gas-phase reaction Ba(acac)2 → Ba(acac) + acac, acac: acetylacetonato by PBE0-D3(BJ) → interatomic distance from barium to the oxygen atom of the leaving ligand in the reactant 2.534 angstrom, total Wiberg-Mayer bond order to the leaving ligand 0.25, q_Bader(leaving ligand) in the reactant -0.86 e, vertical electronic dissociation energy (unrelaxed fragments) 524 kJ mol⁻¹
gas-phase reaction Ba(hfac)2 → Ba(hfac) + hfac, hfac: hexafluoroacetylacetonato by PBE0-D3(BJ) → interatomic distance from barium to the oxygen atom of the leaving ligand in the reactant 2.558 angstrom, total Wiberg-Mayer bond order to the leaving ligand 0.23, q_Bader(leaving ligand) in the reactant -0.87 e, vertical electronic dissociation energy (unrelaxed fragments) 556 kJ mol⁻¹